{"compound": "tetragonal B2 Ge1 Mo5", "space_group": "I4/mcm", "method": "DFT-r2SCAN", "wavelength (dip in reflectance) [nm]": 410, "reflectance (dip in reflectance) [%]": 45}
{"compound": "orthorhombic Cl1 Ga1 Po1", "space_group": "Pnnm", "method": "r2SCAN+rVV10", "band centre from the valence band top (filled shells, Cl 3p) [eV]": -2.95}
{"compound": "triclinic C13H16Cl3NO7", "space_group": "P-1", "method": "r2SCAN+rVV10", "volume [Å³ per atom]": 10.0}
{"compound": "cubic Ga1 Zr3", "space_group": "Pm-3n", "method": "DFT-r2SCAN", "nearest neighbours (Zr–Zr) [Å]": 2.75, "nearest neighbours (Zr–Ga) [Å]": 3.07}